Calculated properties

r2SCAN gives a SnScTe(101) slab (space group P4/nmm) (11.1 Å thick) a computed bandgap energy of 0.00 eV.
r²SCAN+SOC gives a GaCuPt4(100) slab (space group C2/m) (5.5 Å thick) a work function Φ of 5.59 eV.
r²SCAN+SOC predicts that CdHg3S2Te2 (space group R3m) (remark: doubtful: it includes the strain energy of another functional's geometry) has a formation enthalpy of -0.28 eV per atom.
MACE-MPA-0 (machine-learned potential) predicts that PdRh2Ru (space group P4/mmm) has a bulk modulus B0 of 248 GPa.